According to HSE06 ΔSCF on r2SCAN geometries, the metal atom (of those within 4 Å) whose 1s level changes most at an O vacancy (charge +2) in a-Ga-Zn-O (cation ratio Ga:Zn = 1:2) (remark: not checked against measurements; a learned potential made the glass; most sites include a lasting rearrangement of the glass) has a dispersion (1 s.d.) of zinc 2p core-level shifts among the 25 such sites occupied by zinc of 0.48 eV.